First-principles data

Q: What does optB88-vdW on rev-vdW-DF2 geometries give for an ordered monolayer of the carboxylic acid C8H8O2 (R-COOH → RCOO* + ½ H2, R = benzyl) on clean NiAl(110) surface (coverage 4.33 molecules nm⁻², 2 per surface cell) (remark: not checked against measurements)?
A: The reaction energy per molecule (from the uncoated surface and the gas, negative if favourable) is -2.20 eV.

Task: estimate the rev-vdW-DF2 result for an ordered monolayer of the carboxylic acid C13H23F3O2 (R-COOH → RCOO* + H*, R = 12,12,12-trifluorododecyl, H* on a surface anion) on bare wurtzite ZnO(10-10) (3.98 molecules per nm², 2 per cell) (remark: not checked against measurements).
Answer: reaction energy per molecule (from the uncoated surface and the gas, negative if favourable) -2.99 eV and reaction energy per area (from the uncoated surface and the gas, negative if favourable) -11.9 eV/nm²

Q: What does r2SCAN+rVV10 on rev-vdW-DF2 geometries give for an ordered monolayer of the carboxylic acid C5H10O2 (R-COOH → RCOO* + ½ H2, R = butyl) on bare Rh(111) (4.02 molecules per nm², 1 per cell) (remark: not checked against measurements)?
A: The reaction energy per molecule (from the uncoated surface and the gas, negative if favourable) is -1.30 eV and the work function of the uncoated surface is 5.25 eV.

Q: What does r2SCAN+rVV10 on rev-vdW-DF2 geometries give for an ordered monolayer of the amine C12H27N (R-NH2 → RNH2*, R = dodecyl) on bare SnO2(110) in the rutile structure (coverage 3.11 molecules nm⁻², 2 per surface cell) (remark: not checked against measurements; sensitive to the slab's thickness)?
A: The reaction energy per molecule (from the uncoated surface and the gas, negative if favourable) is -2.89 eV.

Q: What does optB88-vdW on rev-vdW-DF2 geometries give for an ordered monolayer of the aminosilane C22H49NSi (O-H* + R-SiMe2(NMe2) → O-SiMe2R* + HNMe2, R = octadecyl) on Si(111), with one OH on each top Si atom (coverage 2.23 molecules nm⁻², 2 per surface cell) (remark: not checked against measurements)?
A: The reaction energy per molecule (from the uncoated surface and the gas, negative if favourable) is -2.74 eV.

Task: estimate the r2SCAN+rVV10 on rev-vdW-DF2 geometries result for an ordered monolayer of the carboxylic acid C9H18O2 (R-COOH → RCOO* + ½ H2, R = octyl) on clean TiC(100) surface (coverage 5.36 molecules nm⁻², 1 per surface cell) (remark: not checked against measurements).
Answer: reaction energy per molecule (from the uncoated surface and the gas, negative if favourable) -1.60 eV and work function of the uncoated surface 4.54 eV

Task: estimate the rev-vdW-DF2 result for an ordered monolayer of the silanetriol C10H7F17O3Si (O-H* + R-Si(OH)3 → O-Si(OH)2R* + H2O, R = 1H,1H,2H,2H-perfluorodecyl) on α-quartz SiO2(10-10) with 7.6 vicinal silanols per nm² (coverage 2.55 molecules nm⁻², 2 per surface cell) (remark: not checked against measurements; the silanes aren't cross-linked).
Answer: reaction energy per molecule (from the uncoated surface and the gas, negative if favourable) -1.08 eV and reaction energy per area (from the uncoated surface and the gas, negative if favourable) -2.8 eV/nm²

Q: What does BEEF-vdW on rev-vdW-DF2 geometries give for an ordered monolayer of the amine C4H11N (R-NH2 → RNH2*, R = butyl) on bare CoSi2(111), ending in a Si-Co-Si trilayer (5.47 molecules per nm², 2 per cell) (remark: not checked against measurements; not every molecule is bonded to the surface)?
A: The reaction energy per molecule (from the uncoated surface and the gas, negative if favourable) is -0.43 eV.

Q: What does optB88-vdW on rev-vdW-DF2 geometries give for an ordered monolayer of the phosphonic acid C6H6F9O3P (R-PO(OH)2 → RPO3H* + ½ H2, R = 1H,1H,2H,2H-perfluorohexyl) on clean Pt(111) (coverage 3.75 molecules nm⁻², 1 per surface cell) (remark: not checked against measurements)?
A: The reaction energy per molecule (from the uncoated surface and the gas, negative if favourable) is -1.61 eV.

Q: What does optB88-vdW on rev-vdW-DF2 geometries give for an ordered monolayer of the carboxylic acid C8H8O2 (R-COOH → RCOO* + H*, R = benzyl, H* on a surface anion) on (-111) face of bare monoclinic ZrO2 (coverage 2.25 molecules nm⁻², 1 per surface cell) (remark: not checked against measurements)?
A: The reaction energy per molecule (from the uncoated surface and the gas, negative if favourable) is -3.21 eV.

Task: estimate the BEEF-vdW on rev-vdW-DF2 geometries result for an ordered monolayer of the phosphonic acid C8H19O3P (R-PO(OH)2 → RPO3H* + H*, R = octyl, H* on a surface anion) on bare GeO2(110) in the rutile structure (coverage 2.8 molecules nm⁻², 1 per surface cell) (remark: not checked against measurements; sensitive to the slab's thickness).
Answer: reaction energy per molecule (from the uncoated surface and the gas, negative if favourable) -2.73 eV

Q: What does BEEF-vdW on rev-vdW-DF2 geometries give for an ordered monolayer of the thiol C6H5F9S (R-SH → RS* + ½ H2, R = 1H,1H,2H,2H-perfluorohexyl) on clean Ru(0001) (coverage 2.27 molecules nm⁻², 1 per surface cell) (remark: not checked against measurements)?
A: The reaction energy per molecule (from the uncoated surface and the gas, negative if favourable) is -2.17 eV and the work function of the uncoated surface is 5.23 eV.

Task: estimate the r2SCAN+rVV10 on rev-vdW-DF2 geometries result for an ordered monolayer of the sulfonic acid C8H18O3S (R-SO3H → RSO3* + H*, R = octyl, H* on a surface anion) on bare tetragonal SrTiO3(001), SrO-ended (coverage 4.95 molecules nm⁻², 3 per surface cell) (remark: not checked against measurements).
Answer: reaction energy per molecule (from the uncoated surface and the gas, negative if favourable) -3.31 eV

Task: estimate the rev-vdW-DF2 result for an ordered monolayer of the carboxylic acid C11H5F17O2 (R-COOH → RCOO* + ½ H2, R = 1H,1H,2H,2H-perfluorodecyl) on clean Ag(111) (coverage 3.47 molecules nm⁻², 1 per surface cell) (remark: not checked against measurements).
Answer: reaction energy per molecule (from the uncoated surface and the gas, negative if favourable) -0.91 eV, reaction energy per area (from the uncoated surface and the gas, negative if favourable) -3.2 eV/nm² and work function of the uncoated surface 4.76 eV

Q: What does rev-vdW-DF2 give for an ordered monolayer of the amine C6H7N (R-NH2 → RNH2*, R = phenyl) on clean Au(111) (coverage 3.92 molecules nm⁻², 2 per surface cell) (remark: not checked against measurements; without the herringbone reconstruction; not every molecule is bonded to the surface)?
A: The reaction energy per molecule (from the uncoated surface and the gas, negative if favourable) is -0.91 eV and the reaction energy per area (from the uncoated surface and the gas, negative if favourable) is -3.6 eV/nm².

Task: estimate the BEEF-vdW on rev-vdW-DF2 geometries result for an ordered monolayer of the carboxylic acid C5H10O2 (R-COOH → RCOO* + ½ H2, R = butyl) on clean Ir(111) (coverage 5.24 molecules nm⁻², 1 per surface cell) (remark: not checked against measurements; a thicker slab probably binds a little more strongly).
Answer: reaction energy per molecule (from the uncoated surface and the gas, negative if favourable) -0.63 eV